{"compound": "Hf2Ti4Ge3N3", "space_group": "C2/c", "method": "DFT-r2SCAN", "electrons per atom (filled shells, Hf 5d)": 2.8, "band centre from the Fermi level (filled shells, Hf 5d) [eV]": -3.65, "electrons per atom (filled shells, Ti 3d)": 2.8, "band centre from the Fermi level (filled shells, Ti 3d) [eV]": -2.80, "electrons per atom (filled shells, Ge 4s)": 1.4, "band centre from the Fermi level (filled shells, Ge 4s) [eV]": -9.20}
{"compound": "Gd3Ni6Ga2", "space_group": "Im-3m", "method": "DFT-r2SCAN", "electrons per atom (filled shells, Ga 4s)": 1.2, "band centre from the Fermi level (filled shells, Ga 4s) [eV]": -7.31, "electrons per atom (filled shells, Ga 4p)": 2.5, "band centre from the Fermi level (filled shells, Ga 4p) [eV]": -3.23}
{"compound": "Sr4MnF10", "space_group": "I4/m", "method": "r2SCAN+U", "electrons per atom (filled shells, Mn 3d)": 5.1, "band centre from the valence band top (filled shells, Mn 3d) [eV]": -1.10, "electrons per atom (filled shells, F 2p)": 5.8, "band centre from the valence band top (filled shells, F 2p) [eV]": -2.47}
{"compound": "CdH2Se2O8", "space_group": "P21/c", "method": "DFT-r2SCAN", "electrons per atom (filled shells, Cd 4d)": 9.9, "band centre from the valence band top (filled shells, Cd 4d) [eV]": -5.43, "electrons per atom (filled shells, H 1s)": 0.3, "band centre from the valence band top (filled shells, H 1s) [eV]": -7.08, "electrons per atom (filled shells, Se 4p)": 1.4, "band centre from the valence band top (filled shells, Se 4p) [eV]": -5.34}
{"compound": "Mg2TiRh5B2", "space_group": "P4/mbm", "method": "DFT-r2SCAN", "electrons per atom (filled shells, Ti 3d)": 2.7, "band centre from the Fermi level (filled shells, Ti 3d) [eV]": -2.63, "electrons per atom (filled shells, Rh 4d)": 8.4, "band centre from the Fermi level (filled shells, Rh 4d) [eV]": -3.04, "electrons per atom (filled shells, B 2p)": 2.5, "band centre from the Fermi level (filled shells, B 2p) [eV]": -4.65}
{"compound": "AgTeO4", "space_group": "Cccm", "method": "DFT-r2SCAN", "electrons per atom (filled shells, O 2p)": 4.9, "band centre from the valence band top (filled shells, O 2p) [eV]": -3.69}
{"compound": "Li2ZnH4", "space_group": "Pnma", "method": "DFT-r2SCAN", "electrons per atom (filled shells, Zn 3d)": 10, "band centre from the valence band top (filled shells, Zn 3d) [eV]": -5.52, "electrons per atom (filled shells, H 1s)": 1.6, "band centre from the valence band top (filled shells, H 1s) [eV]": -2.28}
{"compound": "Nb4GaC2", "space_group": "R-3m", "method": "DFT-r2SCAN", "electrons per atom (filled shells, C 2p)": 3.1, "band centre from the Fermi level (filled shells, C 2p) [eV]": -4.67}
{"compound": "La2PdGa12", "space_group": "P4/nbm", "method": "DFT-r2SCAN", "electrons per atom (filled shells, La 5d)": 2.2, "band centre from the Fermi level (filled shells, La 5d) [eV]": -2.75, "electrons per atom (filled shells, La 4f)": 0.2, "band centre from the Fermi level (filled shells, La 4f) [eV]": -1.61, "electrons per atom (filled shells, Pd 4d)": 9.2, "band centre from the Fermi level (filled shells, Pd 4d) [eV]": -4.19}
{"compound": "CsSmMo2O8", "space_group": "P-3m1", "method": "DFT-r2SCAN", "electrons per atom (filled shells, Cs 5p)": 6.0, "band centre from the valence band top (filled shells, Cs 5p) [eV]": -5.38, "electrons per atom (filled shells, Sm 5d)": 1.1, "band centre from the valence band top (filled shells, Sm 5d) [eV]": -2.30, "electrons per atom (filled shells, Mo 4d)": 3.4, "band centre from the valence band top (filled shells, Mo 4d) [eV]": -3.11}
{"compound": "YMgPd2In4", "space_group": "Amm2", "method": "DFT-r2SCAN", "electrons per atom (filled shells, Y 4d)": 2.0, "band centre from the Fermi level (filled shells, Y 4d) [eV]": -2.43, "electrons per atom (filled shells, Pd 4d)": 9.3, "band centre from the Fermi level (filled shells, Pd 4d) [eV]": -3.47, "electrons per atom (filled shells, In 5s)": 1.1, "band centre from the Fermi level (filled shells, In 5s) [eV]": -5.99}
{"compound": "Nb2NiRh2", "space_group": "C2/m", "method": "DFT-r2SCAN", "electrons per atom (filled shells, Nb 4d)": 4.2, "band centre from the Fermi level (filled shells, Nb 4d) [eV]": -2.68, "electrons per atom (filled shells, Ni 3d)": 8.8, "band centre from the Fermi level (filled shells, Ni 3d) [eV]": -1.88, "electrons per atom (filled shells, Rh 4d)": 8.2, "band centre from the Fermi level (filled shells, Rh 4d) [eV]": -3.08}
{"compound": "Sc4AsTe3", "space_group": "Cmmm", "method": "DFT-r2SCAN", "electrons per atom (filled shells, Sc 3d)": 1.9, "band centre from the Fermi level (filled shells, Sc 3d) [eV]": -2.81, "electrons per atom (filled shells, As 4s)": 1.6, "band centre from the Fermi level (filled shells, As 4s) [eV]": -11.73, "electrons per atom (filled shells, As 4p)": 4.1, "band centre from the Fermi level (filled shells, As 4p) [eV]": -3.64}
{"compound": "Y4Pd2Cu", "space_group": "R-3m", "method": "DFT-r2SCAN", "electrons per atom (filled shells, Y 4d)": 2.0, "band centre from the Fermi level (filled shells, Y 4d) [eV]": -1.97, "electrons per atom (filled shells, Pd 4d)": 9.2, "band centre from the Fermi level (filled shells, Pd 4d) [eV]": -3.62, "electrons per atom (filled shells, Cu 3d)": 9.7, "band centre from the Fermi level (filled shells, Cu 3d) [eV]": -3.13}
{"compound": "MnIr5Ga4", "space_group": "P4/mmm", "method": "DFT-r2SCAN", "electrons per atom (filled shells, Ga 4p)": 2.2, "band centre from the Fermi level (filled shells, Ga 4p) [eV]": -5.40}
{"compound": "NiBi3", "space_group": "Pnma", "method": "r2SCAN+rVV10", "electrons per atom (filled shells, Ni 3d)": 8.9, "band centre from the Fermi level (filled shells, Ni 3d) [eV]": -2.24, "electrons per atom (filled shells, Bi 6s)": 1.9, "band centre from the Fermi level (filled shells, Bi 6s) [eV]": -11.12, "electrons per atom (filled shells, Bi 6p)": 3.1, "band centre from the Fermi level (filled shells, Bi 6p) [eV]": -3.22}